Computed values

## clean (110)-oriented GaAs surface, surface As atom (bonded to 2 Ga, and to O of the adsorbate; 0.2 Å above the adsorbate-free surface's top heavy atom) beside intact adsorbed RuO4, at a coverage of 0.74/nm²
HSE06 ΔSCF on r²SCAN+rVV10 geometries results
remark: its lab check passed, but had no case like this; partly dissociated, with a bond stretched by over 18%; a bond of the surface opens
core-level As 3d5/2 binding-energy shift (relative to the substrate's own line): 0.51 eV